Q: What does PBE against the same structure give for B2 NiGa [Pm-3m, #221] (compare: structure)?
A: The PBE energy above the lower-lying structure in the trial's report is 47 meV atom⁻¹.